Calculations on Sb_Mo (next to 3 Se and 3 Te) in Mo₂Se₃Te (space group P3m1) (1-in-8 replacement) with LDA yield a calculated gap between the highest occupied and lowest unoccupied levels of 0.000 eV.
With PBEsol, we obtain for Ge_In (site 1 of 3) in Al₂In₃As₄Sb (space group P1) (1-in-9 replacement) a calculated gap between the highest occupied and lowest unoccupied levels of 0.000 eV.
With r2SCANh+D4, we obtain for neutral Va_Ba (site 1 of 2) in CaBa₃F₄Cl₄ (space group I4mm) (24-site supercell) a calculated gap between the highest occupied and lowest unoccupied levels of 3.316 eV.
Calculations on a neutral P vacancy (site 3 of 4) in Ga3P2As (space group P1) (24-atom cell) with PBE+D3(BJ) yield a calculated gap between the highest occupied and lowest unoccupied levels of 0.000 eV.